Calculated properties

Q: What does PBEsol give for Pb7STe6 in C2/m (remark: doubtful)?
A: The conduction-band effective mass is 0.12 m₀.

Q: What does r2SCAN give for Mg2ScHg in I4/mmm?
A: The V/N is 21.4 Å³ per atom.